Simulation summary

crystal & space group & functional & maximum phonon wavenumber [cm⁻¹] & maximum longitudinal phonon frequency at the Gamma point [cm⁻¹] & average phonon wavenumber [cm⁻¹] & Debye temperature from the first moment of the phonon density of states [K] & largest gap in the vibrational density of states (VDOS) [cm⁻¹] & energy of zero-point lattice vibrations [meV atom⁻¹] \\
\hline
O₄RhScZn & Imma & r²SCAN & 667 & 661 & 368 & 706 & 0 & 68.4 \\
CaO₃Sr₂ & Fddd & r²SCAN & 507 & 507 & 243 & 465 & 0 & 45.1 \\